DFT results

According to MACE-MPA-0 (machine-learned potential), Ni2CuIn [P4/mmm] has a volume of 13.4 Å³ per atom.